First-principles data

scandium selenide (Sc₂Se₃) (R3̄c); r2SCAN with spin–orbit coupling; valence split off energy: 0.42 eV; valence spin splitting: 0.00 meV; valence spin splitting coefficient α: 0.00 eV Å; conduction spin splitting: 0.00 meV; conduction spin splitting coefficient α: 0.00 eV Å
CuGaIBr₃ (P1); r2SCAN with spin–orbit coupling; valence split off energy: 0.11 eV; valence spin splitting: 0.00 meV; valence spin splitting coefficient α: 0.07 eV Å; conduction spin splitting: 5 meV; conduction spin splitting coefficient α: 0.21 eV Å
aluminum bismuth arsenide (Al₂BiAs) (I4̄2d); r2SCAN with spin–orbit coupling; valence split off energy: 1.27 eV; valence spin splitting: 0.00 meV; valence spin splitting coefficient α: 0.15 eV Å; conduction spin splitting: 0.00 meV
francium protactinium sulfide (FrPaS₃) (Pm3̄m); r2SCAN with spin–orbit coupling; valence split off energy: 0.045 eV; valence spin splitting: 0.00 meV; valence spin splitting coefficient α: 0.00 eV Å; conduction spin splitting: 0.00 meV; conduction spin splitting coefficient α: 0.00 eV Å
zinc-blende AlP; r2SCAN with spin–orbit coupling; valence split off energy: 0.058 eV; valence spin splitting: 0.00 meV; conduction spin splitting: 0.00 meV
chalcopyrite ZnGeAs₂; r2SCAN with spin–orbit coupling; valence split off energy: 0.30 eV; valence spin splitting: 1 meV; valence spin splitting coefficient α: 0.18 eV Å; conduction spin splitting: 0.00 meV
zinc indium gallium telluride (ZnInGaTe₄) (I4̄); r2SCAN with spin–orbit coupling; valence split off energy: 0.82 eV; valence spin splitting: 0.00 meV; valence spin splitting coefficient α: 0.20 eV Å; conduction spin splitting: 11 meV; conduction spin splitting coefficient α: 0.55 eV Å
calcium magnesium selenide (CaMg₂Se₃) (Immm); r2SCAN with spin–orbit coupling; valence split off energy: 0.39 eV; valence spin splitting: 0.00 meV; valence spin splitting coefficient α: 0.00 eV Å; conduction spin splitting: 0.00 meV; conduction spin splitting coefficient α: 0.00 eV Å